Computed values

## Sc2V3Ge4 [Pnma]
r²SCAN results
scandium site moment: 0.00 μ_B

## CaMgCu [#14]
r²SCAN results
volume: 23.0 Å³/atom